Computed values

LN-type ZnTiO₃, N at the O position (NO)
functional: r²SCAN with HSE06 band edges
number of unpaired spins in charge state +3: 2
number of unpaired spins in charge state +1: 0.00
number of unpaired spins in charge state 0: 1
number of unpaired spins in charge state -1: 0.00

Mg₂SnGeP₄ (I-4, no. 82), Al at the Sn position (AlSn)
functional: r²SCAN with HSE06 band edges
remark: further charges may be stable
number of unpaired spins in charge state 0: 1
number of unpaired spins in charge state -1: 0.00